Q: What does DFT (LDA) give for ordered Si₀.₅Ge₀.₅C (P4̄m2) (remark: doubtful: it includes the strain energy of another functional's geometry)?
A: The mixing enthalpy with respect to F4̄3m SiC and F4̄3m GeC is 7.057 meV/atom.